First-principles data

SnNb [P2_13, No. 198] / r²SCAN / theoretical bandgap: 0.00 eV